## trigonal Ba2SH2 in P-3m1, pressurized to 4.5 GPa
hybrid DFT (HSE06) results
computed smallest direct gap: 3.174 eV